We ran optB88-vdW on CuMnO2 in P-1 (+4.5% (001) biaxial strain) and found that its net magnetic moment μ is 0.00 Bohr magnetons per atom.

When Cr3Mn3Bi2 in P-6m2 is calculated with PBE, the net magnetic moment μ is 0.82 Bohr magnetons per atom.

We ran PBE on CoAg in P-6m2 (-3.6% [1-100] uniaxial strain, lateral dimensions fixed) and found that its net magnetic moment μ is 0.84 Bohr magnetons per atom.

When Ba2VNbO6 in P4/mmm is calculated with LDA, the net magnetic moment μ is 0.00 Bohr magnetons per atom.

When HfRuVN3 in I4mm is calculated with PBEsol, the net magnetic moment μ is 0.08 Bohr magnetons per atom.

We ran MS2 on LiMgNdHg in F-43m (remark: not the ground state) and found that its net magnetic moment μ is 1.04 Bohr magnetons per atom.

We ran rev-vdW-DF2 on MoReS4 in P-6m2 and found that its net magnetic moment μ is 0.07 Bohr magnetons per atom.

We ran PBEsol on Sr2TiRuO6 in P4/mmm (under biaxial strain of +3.6% in the (100) plane, other dimensions fixed) and found that its net magnetic moment μ is 0.06 Bohr magnetons per atom.

When MnCd2ZnO4 in P3m1 is calculated with PBEsol, the net magnetic moment μ is 0.60 Bohr magnetons per atom.

When Mn3BiO8 in R-3m is calculated with PBE, the net magnetic moment μ is 0.67 Bohr magnetons per atom.

When Mn3CoSi4 in R3 (-1% [0001] uniaxial strain) is calculated with vdW-DF-cx, the net magnetic moment μ is 0.17 Bohr magnetons per atom.

When PbRuO4 in Cmmm is calculated with vdW-DF-cx, the net magnetic moment μ is 0.00 Bohr magnetons per atom.

We ran PBEsol on LaCrAsS in P4/nmm and found that its net magnetic moment μ is 0.00 Bohr magnetons per atom.

When VWO5 in Pmn2_1 is calculated with r2SCAN, the net magnetic moment μ is 0.14 Bohr magnetons per atom.

When TiVMn2B2 in Fmm2 (+3% [010]/[100] shear strain) is calculated with PBEsol, the net magnetic moment μ is 0.10 Bohr magnetons per atom.

We ran vdW-DF-cx on SbMnO3 in I4mm and found that its net magnetic moment μ is 0.00 Bohr magnetons per atom.